First-principles data

When ordered GaSe0.75S0.25 (P63mc) (+2.4% uniaxial strain along [1-100]) is calculated with r²SCAN, the hole mass (harmonic mean over directions) is 0.340 m_e.
When WLu6O12 (R-3) is calculated with GGA-PBEsol (remark: doubtful), the hole mass (harmonic mean over directions) is 2.045 m_e.
We ran LDA on MgCN2 (R-3m) (-1% biaxial strain in the (11-20) plane) and found that its hole mass (harmonic mean over directions) is 1.147 m_e, its energy relative to the unstrained cell is 2.048 meV/atom and its mean in-plane stress, positive in tension is -3.180 GPa.
We ran r2SCAN+D3(BJ) on C2H6Hg (P21/c) (at 2 GPa) and found that its hole mass (harmonic mean over directions) is 1.593 m_e.
We ran r²SCAN on HgSrGeSe4 (Ama2) (at 3 GPa) and found that its hole mass (harmonic mean over directions) is 0.539 m_e.
We ran GGA-PBEsol on SnNa2MgTe4 (I-4) and found that its hole mass (harmonic mean over directions) is 0.466 m_e, its elastic constant C11 is 37.71 GPa, its elastic constant C12 is 19.40 GPa, its elastic constant C13 is 16.97 GPa and its elastic constant C33 is 12.16 GPa.
We ran HSE on ordered Cs2KSb0.5P0.5 (P-6m2) (-1% uniaxial strain along [0001]) (remark: doubtful) and found that its hole mass (harmonic mean over directions) is 1.350 m_e.
When Zn6PbS7 (R3m) (on the lattice of CdZn6S7) is calculated with r²SCAN, the hole mass (harmonic mean over directions) is 0.810 m_e.